Formula, Symmetry, System, Method, Calculated minimum direct band gap [eV]
Te2As2S, R-3m, "sheet, 2 layers", DFT-LDA, 0.916